NaSi₂N₃ (Cmc2₁)
functional: r2SCAN
ρ: 3.18 g/cm^3
E_compound − E_competing phases: -132 meV per atom
cohesive energy: 5.35 eV atom⁻¹

Nb4Ge3 (I-43d)
functional: r2SCAN
formation energy per atom: -0.4 eV atom⁻¹

BaSrGe₄ (P3̄m1)
functional: r2SCAN
ρ: 5.37 g/cm^3
E_compound − E_competing phases: 15 meV per atom
cohesive energy: 3.81 eV atom⁻¹
DOS(EF): 0.09 per eV per atom

Zr₂Mo₂Si (P2₁/m)
functional: r2SCAN
ρ: 7.55 g/cm^3
E_compound − E_competing phases: 78 meV per atom
cohesive energy: 5.91 eV atom⁻¹
DOS(EF): 0.57 per eV per atom

Mn₄NbN₄ (P4̄2m)
functional: r2SCAN
remark: the magnetic order is undecided
maximum local magnetic moment: 3.58 Bohr magnetons
volume magnetization μ0M: 0.00 T
absolute spin polarisation at the Fermi level: 0.00 %

LiGaAl₂As₂Se₂ (Pmc2₁)
functional: AMSET (on r²SCAN's bands)
electron mobility μn in the solar cell: 161.5 cm²/(V s)
hole mobility μp in the solar cell: 146.0 cm²/(V s)

Sr₂LaTaO₆ (P2₁/c)
functional: HSE06
computed smallest direct band-gap energy Eg,dir: 5.50 eV
computed fundamental gap including spin–orbit effects: 5.30 eV

W₃Co₂Al (Fd3̄m)
functional: r2SCAN
formation energy per atom: 0.1 eV atom⁻¹